Q: What does r²SCAN give for the Ni-Cu-Zn compound Ni3CuZn2 (space group P4/mmm, #123)?
A: The nearest-neighbour bond length d(Ni–Cu) is 2.43 Å and the nearest-neighbour bond length d(Ni–Zn) is 2.44 Å.

Q: What does r²SCAN give for the V-Rh-Ir compound VRhIr6 (space group P4/mmm, #123)?
A: The calculated band-gap energy is 0.00 eV.

Q: What does r²SCAN give for the Pd-Cu-Au compound Pd3Cu4Au (space group P4/mmm, #123)?
A: The Bader partial charge averaged over Pd sites is -0.26 e, the Bader partial charge averaged over Cu sites is 0.28 e and the Bader partial charge averaged over Au sites is -0.34 e.

Q: What does r²SCAN give for titanium selenide (Ti2Se3) (space group P2_1/m, #11)?
A: The worst-axis resistivity scaling figure of merit ρ_0 × λ is 348 ×10⁻¹⁶ Ω m².

Q: What does r²SCAN give for manganese nickel indium nitride (MnNi2InN) (space group P4/mmm, #123)?
A: The total magnetic moment per atom is 0.00 μB/atom.

Q: What does r²SCAN give for Ba2AuZn4Al3 (space group P-4m2)?
A: The average Bader volume per Ba atom is 26.3 Å^3, the average Bader volume per Au atom is 27.0 Å^3, the average Bader volume per Zn atom is 22.2 Å^3 and the average Bader volume per Al atom is 19.0 Å^3.

Task: estimate the r²SCAN+rVV10 result for francium promethium silver bromide (Fr2PmAgBr6) (space group Fm-3m, #225).
Answer: electron effective mass m* 0.55 m_0

Q: What does r²SCAN give for YPt2Al2 (space group P4/nmm)?
A: The volume-normalised absorption cross-section of a small spherical particle in water over 400–700 nm is 26 μm²/μm³ and the volume-normalised absorption cross-section of a small spherical particle in water over 700–1350 nm is 5.1 μm²/μm³.

Q: What does r²SCAN give for lithium americium selenide (LiAm5Se8) (space group I-4, #82)?
A: The N(E_F) including spin-orbit coupling is 1.04 per eV per atom.

Q: What does r²SCAN give for the Y-Mg-Pt compound YMgPt (space group Pnma, #62)?
A: The reflectivity (450 nm) is 51 %, the reflectivity (550 nm) is 60 %, the reflectivity (633 nm) is 61 % and the reflectivity (650 nm) is 61 %.

Q: What does HSE give for CuGa2O10Se3 (space group Pmna, #53)?
A: The maximum absolute local magnetic moment on Cu (atomic-sphere integration) is 0.76 Bohr magnetons.

Task: estimate the r²SCAN+rVV10 result for C16H12NiO12 (space group P-1, #2).
Answer: depth of the opposite-spin VBM below the overall VBM 0.04 eV and fully spin-polarised energy range at the bottom of the conduction band 0.00 eV